Simulation summary

CrPdAu2 in P4/mmm, neutral Au-on-Cr antisite, 32-atom cell / DFT (PBEsol) / average outward displacement of the defect's nearest neighbors 0.033 Å / maximum host-atom displacement 0.034 Å
Mg$_3$Pb$_5$S$_8$ in Amm2, Vac$_{\mathrm{Pb}}$ (q = 0) (site 2 of 4), 32 atoms/cell / r2SCAN meta-GGA / average outward displacement of the defect's nearest neighbors 0.068 Å / maximum host-atom displacement 0.221 Å
Ba$_2$TiTaO$_6$ in Fm-3m, Ta$_{\mathrm{Ti}}$ (q = 0), 40 atoms/cell / r2SCAN meta-GGA / average outward displacement of the defect's nearest neighbors -0.015 Å / maximum host-atom displacement 0.042 Å
WMo$_5$N$_3$ in P3m1, Vac$_{\mathrm{W}}$ (q = 0), 36 atoms/cell / r2SCAN meta-GGA / average outward displacement of the defect's nearest neighbors 0.021 Å / maximum host-atom displacement 0.101 Å